{"formula": "diamond cubic Si", "sg": "Fd-3m", "case": "Au on Si's site next to B on Si's site, charge 0, spin 1, about C1 symmetry, nucleus: Si with 4 Si at 2.35 to 2.36 Å, 6.81 Å from the atom with the most spin", "xc": "DD-PBE0 on HSE06 geometries", "remark": "the ground state is unsure", "integrated spin magnetization in the atom's Voronoi volume [electrons]": 0.030}
{"formula": "pristine RuAl (110) facet", "case": "Cl atom (in Cl3Hf; bonded to Hf; Cl-Hf 2.33 Å) of reacted HfCl4 (split into Cl3Hf (on Al and Ru) and Cl (on Al and Ru)), surface coverage 1.00 nm⁻²", "xc": "RPBE ΔSCF on r²SCAN+rVV10 geometries", "remark": "not checked against measurements; other products may be lower", "ΔBE(Cl 2p3/2) vs. Cl bonded to Hf in HfCl4(g) (adsorbate-free surface work function Φ added) [eV]": -2.89}
{"formula": "SiH2I2 adsorbed at the bare (100) facet of TiN", "case": "non-dissociative adsorption, θ = 0.86 nm⁻²", "xc": "r²SCAN+rVV10", "remark": "partly dissociated, with a bond stretched by over 18%", "surface distortion energy [eV]": 0.66, "adsorbate contribution to the deformation energy [eV]": 3.16, "interaction energy of the strained adsorbate and surface in the distortion/interaction analysis [eV]": -6.40, "adsorption energy contribution from nonlocal vdW correlation [eV]": -0.52, "ZPE change on adsorption [eV]": -0.03, "ω_max of the adsorbate (harmonic) [cm-1]": 2171}
{"formula": "O interstitial in a metal–insulator–metal stack of amorphous Al2O3 with Ru(0001) electrodes", "case": "8.3 Å from the outermost electrode plane at interface 1, in a-Al2O3, 10.5×10¹³ cm⁻²", "xc": "LAK", "remark": "one site in one model", "charge state adopted at the electrode's Fermi energy [e]": -2, "number of electrons transferred from the defect to the electrode (Bader)": -0.77, "Q_Bader(O) [e]": -1.73}